DFT results

Compound & Space group & System & Theory & Remark & Result \\
\hline
amorphous mixed oxide of indium, gallium and zinc in the atomic proportions 2:2:1 & - & In atom (with a share of the trapped electrons; neighbours O at 2.20, 2.21, 2.24 and 2.25 Å; nearest metal In at 2.85 Å; 3.6 Å from the defect) at interstitial H (charge -1; as a hydroxyl; nearest metals Ga at 2.4 Å, In at 2.6 Å, In at 2.6 Å, In at 2.6 Å and In at 2.9 Å) & r2SCAN & not checked against measurements; a learned potential made the glass; it may ionize in a larger cell; metals trap two of the electrons, and in HSE06 such forms are almost never as stable as charge +1; without the cell's charged background, about 0.2 eV higher per unit of positive charge; with the core hole its sign may differ & initial-state indium 1s core-electron binding energy minus its mean value in the film without defects 0.00 eV; initial-state In 1s core-level shift (CLS) from the same atom's binding energy in the pristine structure -0.09 eV \\
a-Si$_3$N$_4$ with 4.3 F/nm² and 4.3 NH/nm² & - & reaction F* + Hf(NMe2)4 → NMe2* + HfF(NMe2)3 (Hf(NMe2)4 = tetrakis(dimethylamido)hafnium), simulation cell cross-section 1.16 nm² & r2SCAN+rVV10 & its edge-sharing tetrahedra may be unusually reactive; one patch of a glass that a learned potential made; the slab has a lower form & N-Si distance of the bond formed in the reaction, in the product geometry 1.70 Å \\
bare Ge(100) p(2×2) surface with tilted dimers & - & surface Ge atom (bonded to 3 Ge; 0.8 Å below the surface's top heavy atom; one of 4 alike) & r2SCAN on r2SCAN+rVV10 geometries & - & Bader atomic charge q(Ge) in the electronic ground state 0.05 e \\
one added water molecule (whole or as two hydroxyls) in amorphous In-Zn oxide (In:Zn = 5:1) & - & averaged over sites lining the voids & DD-PBE0 & a learned potential made the glass; not checked against measurements, and a related check on crystals missed & energy difference ΔE (two hydroxyls minus intact molecule) -0.71 eV \\
decomposition of adsorbed SiI$_3$OCH(CH$_2$N(CH$_3$)$_2$)(CH$_3$) to adsorbed dmap and adsorbed SiI$_3$ on the Ni/Si-terminated (111) surface of NiSi & - & dmap: 1-dimethylamino-2-propoxide & rev-vdW-DF2 & not checked against measurements & ΔE$_{rxn}$ (species adsorbed separately) -1.17 eV \\
oxidative reaction of H$_2$O$_2$ with the Ge–H bond of GeH$_2$(SiH$_3$)–H (a molecular model of SiGe) in aqueous medium & - & etchant conc. 1 M, single-step oxidation, 3 added explicit H₂O & ωB97M-V/C-PCM//B3LYP-D4 & this method missed its lab check; probably too high, as this functional overestimates saddles with a long O-O bond & ΔG‡ vs separated reactants (Ge–O and H–O formation, Ge–H and O–O cleavage, transfer of 4 H, 25 °C) 175.1 kJ mol⁻¹ \\
gaseous Ru(OH)4 & - & name: tetrahydroxoruthenium & ωB97M-V//ωB97X-D3(BJ) & not checked against measurements & vertical IP 9.34 eV; IE_ad 8.83 eV; vertical first electron affinity 0.47 eV; adiabatic electron affinity 2.57 eV; anion vertical detachment energy 3.27 eV \\
low-cristobalite SiO$_2$(101) with 4.9 F per nm² & - & ligand transfer F* + SOCl2 → Cl* + SOFCl, which hands Cl to a top Si atom (originally bonded to 3 O and 1 F), 1.63 nm^2 surface supercell & RPBE//r2SCAN+rVV10 & not checked against measurements & E$_{ads}$ before reaction (negative = bound) 0.24 eV; energy of reaction between the separated reactants and the separated products 0.53 eV; energy change from the separated reactants to the products as adsorbed, desorption not included 0.65 eV; product desorption energy -0.12 eV \\
BaAg$_2$As$_2$ & I4/mmm & r2SCAN-optimized geometry & PBEsol + Boltzmann transport with a constant mean free path & the same calculation in r2SCAN missed its lab check; the mean Hall coefficient's sign depends on the scattering that is assumed & low-field Hall coefficient R$_0$ for H ∥ a at T = 295 K -3.07 ×10⁻¹⁰ m³/C; 295 K low-field ordinary Hall coefficient (B along c, electrons negative, holes positive) 4.73 ×10⁻¹⁰ m³/C; ordinary Hall effect (OHE) coefficient averaged over orientations at 295 K (weak field, negative for electrons) -0.473 ×10⁻¹⁰ m³/C \\
adsorbed MoF$_6$ on Mo(110) with preadsorbed NH at 5.3 per nm² & - & cell cross-section 1.12 nm^2 & rev-vdW-DF2 & the layer rearranges into a higher form than its reference, and a lower one may exist & net Bader charge of the adsorbate -1.42 e; work function change upon adsorption, ΔΦ 1.60 eV; highest adsorbate normal-mode frequency (harmonic approximation) 641 cm^-1 \\
gas-phase dissociation CH2FCH=CH2 → C2H3 + CH2F & - & parent molecule: 3-fluoropropene & ωB97M-V//ωB97X-D3(BJ) & not checked against measurements & D_0 4.35 eV \\
H loss from CH$_3$NCH* to give CH$_3$NC* and H* on Si-terminated C49-TiSi$_2$(021) (a axis shortest, b axis longest) & - & - & harmonic transition-state theory on optB88-vdW//rev-vdW-DF2 & the same calculation in rev-vdW-DF2 missed its lab check on barriers & decadic logarithm of the forward rate coefficient in s⁻¹ at 200 °C 5.9; decadic logarithm of the forward rate coefficient in s⁻¹ at 300 °C 7.1; decadic logarithm of the forward rate coefficient in s⁻¹ at 400 °C 7.9; log10 k$_b$ (s⁻¹ per site, unit coverages) at 300 °C 9.1 \\
transition state of the gas-phase reaction Hf(CH3)2Cp2 + cyclo[OSiH2OSiH2] → Hf(OSiH2OSiH2CH3)(CH3)Cp2 & - & singlet path; second reactant: a molecular model of a siloxane ring of two Si; surface modeled: silica & ωB97X-D3(BJ) & - & abs(ν$_{imag}$) 136 cm^-1; Hirshfeld charge of the first reactant fragment -0.01 e \\
N at the coincidence interface of Cu(111) with N-terminated WC-type TaN(0001) & - & Γ = 1/0.66 atoms/nm², 4:3 interface supercell, twisted by 30°, TaN lattice strained -0.6% and -0.6% & RPBE & not checked against measurements; an idealized interface, with no sites tried inside the TaN & minimum segregation energy over all sites, relative to an interstitial site in bulk Cu (negative if bound) -0.11 eV \\
SiGe (F-43m) with C on 3.7% of the Ge sites (8.7×10²⁰ cm⁻³) & - & ordered alloy, periodic array of neutral dopants, at the undoped r2SCAN lattice, no spin-orbit coupling & LAK on r2SCAN geometries & not checked against measurements & conduction-band velocity normalised to the undoped value, after correction for supercell folding, at the energy to which one electron per dopant would fill the band 0.94; conduction-band spectral weight after unfolding, at the energy one electron per impurity atom would reach 85 %; fraction of conduction-band weight on carbon at the level one electron per dopant would fill to 3.5 %; CB weight on replaced host atom (undoped, at E$_F$ for n = N$_{dopant}$) 2.0 % \\
CCHCHO + O → CCHCO + OH reaction with all species adsorbed on Co(0001) & - & - & rev-vdW-DF2 & this method missed its lab check & barrier height from the separately adsorbed reactants 1.35 eV \\
amorphous mixed oxide of indium, gallium and zinc in the atomic proportions 2:1:1 & - & In atom (bonded to 5 O at 2.03 to 2.31 Å), melt-quench model no. 1, without defects & r2SCAN with semicore states & such values missed their lab check, which had only other elements; a learned potential made the glass & indium-115 quadrupolar coupling C_Q -130 MHz \\
W(110) (clean surface) & - & MoO2Cl2 adsorbed on a full inhibitor layer of butanethiol (bound by BuSH → C4H9* + S* + ½ H2; 2.7 per nm²), surface cell area 1.48 nm², p = 10 Pa & transition-state theory on optB88-vdW//r2SCAN+rVV10 & not checked against measurements; the adsorbed precursor is ionized, so this holds only at about one per cell; with estimated vibrations & log10 θ$_{eq}$ of the intact molecule at 400 °C, neglecting reactions -5.9 \\
bulk SiGe (F-43m) in which 3.12% of the silicon sites are occupied by carbon (impurity density 7.3×10²⁰ cm⁻³) & - & ordered alloy, periodic dopants in charge state q = 0, undoped lattice parameters from r2SCAN, w/o SOC & TASK on r2SCAN geometries & not checked against measurements & M$_{rms}$·V$_{cell}$ for dopant scattering of electrons (q = 0.57 Å⁻¹, states 0.04 eV from E$_c$) 3 eV Å³ \\
gaseous Mo(thd)3 & - & thd: 2,2,6,6-tetramethyl-3,5-heptanedionato & ωB97M-V//PBE0-D3(BJ) & - & spin multiplicity 2S+1 of the electronic ground state 4 \\
TiO$_2$ in the rutile structure & - & (110) film clamped to the lattice of RuO2, space group Cmm2, the ideal rutile cell's axes a ≤ b & r2SCAN+rVV10 & not checked against measurements; undoped rutile TiO2 comes out much too soft & mean Ti polar displacement ⟨u$_a$⟩ 0.000 Å; mean polar off-centring of titanium along the b axis 0.000 Å; average c-axis polar displacement of titanium atoms 0.150 Å \\
O interstitial near where Al$_2$O$_3$ meets the (0001) face of GaN & - & 3.1 Å into the amorphous Al2O3 from interface 1, the Ga face, (0001), of GaN against Al2O3, bonded to 2 Al + 1 O at charge 0, bonded to 3 Al at charge -2 & HSE06 & one site in one model; a metastable level; this method missed its lab check & Fermi level above the amorphous Al$_2$O$_3$ VBM at which charge states -1 and -2 have equal formation energy 1.54 eV; trap level (-1/-2) below E$_C$ of a-Al$_2$O$_3$ 3.90 eV \\
OH-terminated amorphous HfO$_2$ (6.7 OH nm⁻²) & - & reaction O-H* + Hf(MeCp)2Me(OMe) → O-Hf(MeCp)2(OMe)* + CH4 (Hf(MeCp)2Me(OMe) = methoxo(methyl)bis(methylcyclopentadienyl)hafnium) at a full inhibitor layer of butylphosphonic acid (bound by BuPO3H2 + OH* → PC4H10O3* + H2O; 3.3 per nm²), less one molecule per cell,, simulation cell cross-section 1.19 nm² & ωB97M-V//r2SCAN+rVV10 & not checked against measurements; an unconfirmed saddle; one patch of a glass that a learned potential made & apparent barrier (transition state vs. separated reactants) -0.33 eV; ΔE‡ (from the adsorbed state) 0.92 eV; E$_{TS}$(inhibited) − E$_{TS}$(uninhibited), each at its best site 0.16 eV \\
the gas-phase reaction SbH2(tBu) → SbH2 + tBu & - & - & PBE0-D3(BJ) & - & Sb-L bond length in the reactant (L = leaving ligand, bound through C) 2.198 Å; total Wiberg-Mayer bond index to the leaving ligand 0.90; relaxed force constant of the dissociating bond 174 N/m; Q$_{Bader}$(L), L = leaving ligand, reactant geometry -0.28 e; electronic dissociation energy to unrelaxed fragments 238 kJ mol⁻¹ \\
added Cu atom in a-SiN:H (H content 20 at.%) & - & charge state +2, averaged over the lowest-energy site in each cell & r2SCAN & the glass is a bond-switching model; the guest binds to a flaw of the glass in some cells & net atomic charge of Cu from Bader analysis 0.93 e; total spin magnetic moment 1 Bohr magnetons \\
amorphous In2O3 & - & O atom (bonded to 4 In; 3.42 Å from the defect) at interstitial H (charge -1; as a hydroxyl; nearest metals In at 2.6 Å, In at 2.7 Å, In at 3.0 Å, In at 3.2 Å and In at 3.2 Å) & r2SCAN & not checked against measurements; a learned potential made the glass; it may ionize in a larger cell; metals trap two of the electrons, and in HSE06 such forms are almost never as stable as charge +1; includes a lasting rearrangement of the glass; without the cell's charged background, about 0.2 eV higher per unit of positive charge; with the core hole its sign may differ & initial-state oxygen 1s core-electron binding energy minus its mean value in the film without defects 0.40 eV; initial-state O 1s core-level shift (CLS) from the same atom's binding energy in the pristine structure 0.16 eV \\
isolated Ga⁰–Bi⁰ atom pair & - & lowest-energy electronic solution found & scalar-relativistic r2SCAN & - & highest occupied orbital eigenvalue ε$_H$ at 1.4 Å -6.36 eV; highest occupied orbital eigenvalue ε$_H$ at 1.5 Å -6.16 eV; highest occupied orbital eigenvalue ε$_H$ at 1.6 Å -5.97 eV; highest occupied orbital eigenvalue ε$_H$ at 1.8 Å -5.63 eV; highest occupied orbital eigenvalue ε$_H$ at 2 Å -5.34 eV; highest occupied orbital eigenvalue ε$_H$ at 2.2 Å -5.03 eV \\
freestanding (101)-oriented tetragonal Hf$_{0.5}$Zr$_{0.5}$O$_2$ (P42/nmc) thin film with a thickness of 5 cation layers & - & layered order with alternate Hf and Zr planes, 3.6 × 3.6 × 5.2 Å reference cell for indices, +3% biaxial lattice strain, no surface passivation & LDA on r2SCAN+rVV10 geometries & not checked against measurements & relative energy of the identically strained bulk counterpart (unstrained monoclinic P21/c bulk taken as zero) 154.5 meV per cation \\
the Ti vacancy on Al/Ti-terminated L10 TiAl(110) & - & ideal cut & PBEsol & the same calculation in r2SCAN missed its lab check on pure metals' adatoms; uses lower magnetic states in which it wasn't relaxed & migration barrier parallel to [1$\bar{1}$0] 1.94 eV; E$_f$ + E$_m$, diffusion ∥ [1$\bar{1}$0], stoichiometric, 300 °C 3.07 eV; migration barrier across [1$\bar{1}$0] 1.85 eV; diffusion activation energy Q = E$_f$ + E$_m$ across [1$\bar{1}$0], stoichiometric crystal at 300 °C 2.98 eV \\
La in place of Hf paired with a vacancy of O at the 180° domain wall on (010) in polar orthorhombic (Pca21) Hf0.5Zr0.5O2 & - & with the tetragonal pattern reversed and the polar layers in register, which is locally Pbca, cations ordered in planes that alternate along c, charge +1, defect at (0, 0, 0) and (-0.25, -0.25, -0.25) of the non-polar parent's cell, 3-fold O site, one defect per 53 Å² of wall & PBEsol on r2SCAN+rVV10 geometries & not checked against measurements; uncorrected for its images' field, which can attract the wall & energy of attraction between the defect and the domain wall (negative if they repel) -0.019 eV; unsigned energy difference of the defect between the two domains 1.195 eV \\
fluorinated (10$\bar{1}$0) facet of wurtzite-phase ZnO carrying 11.9 F per square nanometre & - & ligand transfer F* + In(CH3)3 → CH3* + InF(CH3)2, which hands CH3 to a top Zn atom (originally bonded to 4 F and 1 O), 1.34 nm^2 surface supercell & transition-state theory on rev-vdW-DF2//r2SCAN+rVV10 & r2SCAN+rVV10 missed its lab check on barriers; a higher saddle may lie on the way; the barrier may be largely the molecule's release from another site; the products lie above the transition state; the surface is metastable, as it has a lower form & common logarithm of the elementary-step rate constant in s⁻¹ at 150 °C, referenced to the adsorbed state 8.5; common logarithm of the elementary-step rate constant in s⁻¹ at 250 °C, referenced to the adsorbed state 9.3; common logarithm of the elementary-step rate constant in s⁻¹ at 350 °C, referenced to the adsorbed state 9.9 \\
amorphous mixed oxide of indium, gallium and zinc in the atomic proportions 2:1:3 & - & O atom (bonded to 3 In and 1 Zn; 3.14 Å from the defect) at an O vacancy holding one H (charge +1; as H on metal; the missing O was bonded to 1 In and 2 Zn; nearest metals Zn at 2.0 Å, Zn at 2.2 Å, In at 2.5 Å, Zn at 3.0 Å and In at 3.1 Å) & r2SCAN & not checked against measurements; a learned potential made the glass; without the cell's charged background, about 0.2 eV higher per unit of positive charge; with the core hole its sign may differ & initial-state oxygen 1s core-electron binding energy minus its mean value in the film without defects 0.14 eV; initial-state O 1s core-level shift (CLS) from the same atom's binding energy in the pristine structure 0.25 eV \\